Simulation summary

compound  system  method  remark  initial-state Zn 1s core-level shift (CLS) from the mean Zn binding energy in the defect-free film [eV]  initial-state Zn 1s core-level shift (CLS) from the same atom's binding energy in the pristine structure [eV]
a-GaZnO (Ga:Zn = 1:5)  Zn atom (bonded to 5 O; 2.60 Å from the defect) at interstitial H (charge -1; as a hydroxyl; nearest metals Ga at 2.4 Å, Zn at 2.6 Å, Zn at 2.7 Å, Zn at 2.8 Å and Zn at 2.8 Å)  DFT (r2SCAN)  not checked against measurements; a learned potential made the glass; metals trap two of the electrons, and in HSE06 such forms are almost never as stable as charge +1; includes a lasting rearrangement of the glass; without the cell's charged background, about 0.2 eV higher per unit of positive charge; with the core hole its sign may differ  0.02  -0.15
a-In–Ga–Zn–O with cation ratio In:Ga:Zn = 5:1:6  Zn atom (bonded to 5 O; 3.78 Å from the defect) at an O vacancy (charge 0; the missing O was bonded to 3 In; nearest metals In at 1.5 Å, In at 2.2 Å, In at 2.6 Å, In at 3.5 Å and Zn at 3.5 Å)  DFT (r2SCAN)  not checked against measurements; a learned potential made the glass; includes a lasting rearrangement of the glass; with the core hole its sign may differ  0.07  -0.02
amorphous Ga-Zn oxide (Ga:Zn = 1:1)  Zn atom (bonded to 4 O; 3.84 Å from the defect) at an O vacancy (charge +2; the missing O was bonded to 3 Ga; nearest metals Ga at 1.8 Å, Ga at 1.8 Å, Ga at 2.3 Å, Zn at 3.3 Å and Zn at 3.4 Å)  DFT (r2SCAN)  not checked against measurements; a learned potential made the glass; includes a lasting rearrangement of the glass; without the cell's charged background, about 0.2 eV higher per unit of positive charge; with the core hole its sign may differ  -0.34  -0.23
amorphous In-Zn oxide (In:Zn = 2:1)  Zn atom (bonded to 4 O; to 5 O without the defect; 1.85 Å from the defect) at an O vacancy (charge +2; the missing O was bonded to 1 In and 3 Zn; nearest metals Zn at 1.8 Å, Zn at 2.0 Å, In at 2.7 Å, Zn at 2.7 Å and In at 3.3 Å)  DFT (r2SCAN)  not checked against measurements; a learned potential made the glass; without the cell's charged background, about 0.2 eV higher per unit of positive charge; with the core hole its sign may differ  0.44  0.14